First-principles data

compound & case & functional & remark & result \\
\hline
amorphous SiO2 surface bearing 4.1 OH groups per nm² & H2O adsorbed on a full inhibitor layer of methanesulfonic acid (bound by MeSO3H + OH* → CH3SO3* + H2O; 3.4 per nm²), 1.45 nm² surface unit cell & transition-state theory on HSE06-D3(BJ)//r2SCAN+rVV10 & r2SCAN+rVV10 missed its lab check on layers' densities and losses; one patch of a glass that a learned potential made; the slab has a lower form & Arrhenius activation energy for molecular desorption (250 °C) 0.46 eV; decadic logarithm of the molecular desorption rate constant in s⁻¹ at 150 °C 9.8; decadic logarithm of the molecular desorption rate constant in s⁻¹ at 250 °C 10.9; decadic logarithm of the molecular desorption rate constant in s⁻¹ at 350 °C 11.5; decadic logarithm of the molecular desorption rate constant in s⁻¹ at 450 °C 12.0 \\
a-Si3N4 with an areal density of 4.3 per nm² for NH2 and 4.3 per nm² for NH & tricarbonyl(2,3-dimethylbutadiene)ruthenium adsorbed on a full inhibitor layer of acetylacetone (enol) (bound by Hacac + NH2* → C5H7O2* + NH3; 3.4 per nm²), less one molecule per cell,, 1.16 nm² surface unit cell & transition-state theory on optB88-vdW//r2SCAN+rVV10 & not checked against measurements; one patch of a glass that a learned potential made; the slab has a lower form; with estimated vibrations & Arrhenius activation energy for molecular desorption (250 °C) 0.96 eV; decadic logarithm of the molecular desorption rate constant in s⁻¹ at 150 °C 6.9; decadic logarithm of the molecular desorption rate constant in s⁻¹ at 250 °C 9.2; decadic logarithm of the molecular desorption rate constant in s⁻¹ at 350 °C 10.6 \\
bare W(110) & (cyclopentadienyl)tris(dimethylamido)hafnium adsorbed on a full inhibitor layer of bis(dimethylamino)dimethylsilane (bound by SiMe2(NMe2)2 → SiC4H12N* + C2H6N*; 1.3 per nm²), less one molecule per cell,, 1.48 nm² cell & transition-state theory on r2SCAN+rVV10 & not checked against measurements; with estimated vibrations & Arrhenius activation energy for molecular desorption (250 °C) 2.26 eV; log10(A_des / s⁻¹) for molecular desorption at 250 °C 24.0; decadic logarithm of the molecular desorption rate constant in s⁻¹ at 150 °C -3.0; decadic logarithm of the molecular desorption rate constant in s⁻¹ at 250 °C 2.2; decadic logarithm of the molecular desorption rate constant in s⁻¹ at 350 °C 5.7 \\
amorphous Al2O3 with 7.2 OH per nm² & bis(ethylcyclopentadienyl)ruthenium adsorbed on a full inhibitor layer of (dimethylamino)trimethylsilane (bound by SiMe3(NMe2) + H* → SiC3H9* + C2H7N; 2.7 per nm²), 1.11 nm² cell & transition-state theory on r2SCAN+rVV10 & not checked against measurements; one patch of a glass that a learned potential made; the slab has a lower form; with estimated vibrations & Arrhenius activation energy for molecular desorption (250 °C) 0.65 eV; log10(A_des / s⁻¹) for molecular desorption at 250 °C 18.2; decadic logarithm of the molecular desorption rate constant in s⁻¹ at 150 °C 10.5; decadic logarithm of the molecular desorption rate constant in s⁻¹ at 250 °C 12.0; decadic logarithm of the molecular desorption rate constant in s⁻¹ at 350 °C 13.0 \\
amorphous HfO2 with 6.7 OH per nm² & (cyclopentadienyl)tris(dimethylamido)hafnium adsorbed on a full inhibitor layer of 2,2,6,6-tetramethyl-3,5-heptanedione (enol) (bound by Hthd + OH* → C11H19O2* + H2O; 1.7 per nm²), less one molecule per cell,, 1.19 nm² cell & transition-state theory on optB88-vdW//r2SCAN+rVV10 & not checked against measurements; one patch of a glass that a learned potential made; with estimated vibrations & Arrhenius activation energy for molecular desorption (250 °C) 1.33 eV; decadic logarithm of the molecular desorption rate constant in s⁻¹ at 150 °C 3.2; decadic logarithm of the molecular desorption rate constant in s⁻¹ at 250 °C 6.3; decadic logarithm of the molecular desorption rate constant in s⁻¹ at 350 °C 8.3 \\
bare TiN(100) & trimethylaluminium adsorbed, 1.16 nm² cell & transition-state theory on r2SCAN+rVV10 & not checked against measurements & Arrhenius activation energy for molecular desorption (250 °C) 2.05 eV; log10(A_des / s⁻¹) for molecular desorption at 250 °C 19.3; decadic logarithm of the molecular desorption rate constant in s⁻¹ at 150 °C -5.1; decadic logarithm of the molecular desorption rate constant in s⁻¹ at 250 °C -0.4; decadic logarithm of the molecular desorption rate constant in s⁻¹ at 350 °C 2.7; decadic logarithm of the molecular desorption rate constant in s⁻¹ at 450 °C 5.0 \\
clean (0001) facet of Ru & H2O adsorbed on a full inhibitor layer of butylamine (bound by BuNH2 → C4H10N* + ½ H2; 2.5 per nm²), 1.57 nm² surface unit cell & transition-state theory on r2SCAN+rVV10 & this method missed its lab check on layers' densities and losses & Arrhenius activation energy for molecular desorption (250 °C) 0.57 eV; log10(A_des / s⁻¹) for molecular desorption at 250 °C 15.0; decadic logarithm of the molecular desorption rate constant in s⁻¹ at 150 °C 8.2; decadic logarithm of the molecular desorption rate constant in s⁻¹ at 250 °C 9.5; decadic logarithm of the molecular desorption rate constant in s⁻¹ at 350 °C 10.4; decadic logarithm of the molecular desorption rate constant in s⁻¹ at 450 °C 11.0 \\